Q: What does r²SCAN+rVV10 give for La$_6$As$_3$P$_2$O [C2/m]?
A: The ΔE$_f$ is -1.96 eV per atom.